Calculated properties

fcc lanthanum
functional: r²SCAN
mass density: 6.227 g cm⁻³
mean nearest-neighbour (NN) spacing: 3.742 Å
unit-cell edge length a: 5.292 Å
shortest La nearest-neighbor distance: 3.742 Å
experiment: density 6.17 g/cm³ (β, 293 K), a = 5.31 Å (ccp)

HfTaSSe3 [P3m1, trigonal], at the lattice parameters of HfVSSe3
functional: PBE+D3(BJ)
theoretical band-gap energy: 0.0 eV

Ag2W3O9 [P-3m1, trigonal]
functional: GGA-PBEsol
cell volume per atom: 12 Å^3/atom

CsCl-type TiZn, biaxially strained by +1.6% in the (001) plane
functional: GGA-PBEsol
theoretical band-gap energy: 0.0 eV